Calculated properties

| Compound | Symmetry | System | Functional | Remark | Result | lab value |
|---|---|---|---|---|---|---|
| monoclinic AlGaSb2 | Pm | -0.8% uniaxial strain along [010] | PBEsol | - | hole mass (harmonic mean over directions) 0.086 m_e; energy relative to the unstrained cell 0.493 meV/atom; uniaxial stress, positive in tension -0.654 GPa | - |
| SiGe3C4 | P-43m | +2% uniaxial strain along [001], other dimensions held | GFN1-xTB (tight binding) | doubtful | hole mass (harmonic mean over directions) 0.708 m_e | - |
| tetragonal ZrAl2SrO6 | P4/mmm | - | PBE | - | hole mass (harmonic mean over directions) 0.798 m_e; shear modulus (Hill average) 131.8 GPa; Young's modulus (Hill average) 321.6 GPa; elastic constant C11 345.0 GPa; elastic constant C12 132.9 GPa | - |
| hexagonal BN | - | at 1.5 GPa | r2SCAN+rVV10 | doubtful | hole mass (harmonic mean over directions) 0.951 m_e | - |
| monoclinic Mg2PbSeTe2 | Cm | - | PBEsol | - | hole mass (harmonic mean over directions) 0.758 m_e | - |
| cubic ZrSrO3 | Pm-3m | - | GLLB-SC | doubtful | hole mass (harmonic mean over directions) 1.614 m_e | - |
| monoclinic MoWCd2O8 | P2 | - | TASK | doubtful | hole mass (harmonic mean over directions) 1.088 m_e | - |
| α-quartz SiO2 | P3221 | +2% uniaxial strain along [11-20] | PBE | doubtful | hole mass (harmonic mean over directions) 3.443 m_e | - |
| Zn2SSe | Cm | - | PBE | - | hole mass (harmonic mean over directions) 0.366 m_e | - |
| WMoO6 | P4cc | -0.75% uniaxial strain along [001] | PBEsol | doubtful | hole mass (harmonic mean over directions) 1.787 m_e | - |
| Sr2HgP2 | Ibam | - | PBE | - | hole mass (harmonic mean over directions) 0.296 m_e | - |
| rhombohedral AlInCdO4 | R3m | - | PBE+D3(BJ) | - | hole mass (harmonic mean over directions) 2.588 m_e | - |
| 27R-SiC | R3m | - | PBEsol | - | hole mass (harmonic mean over directions) 0.622 m_e | SiC (6H, P63mc): hole mass = 1 m_e (p-type, Hall measurements) |
| monoclinic V2MnAuO7 | C2 | - | PBE | - | hole mass (harmonic mean over directions) 2.630 m_e | - |
| orthorhombic SnHfPb2O6 | Amm2 | - | PBEsol | - | hole mass (harmonic mean over directions) 0.628 m_e | - |
| CsCl-type CsBr | - | - | optB88-vdW | doubtful | hole mass (harmonic mean over directions) 1.261 m_e | - |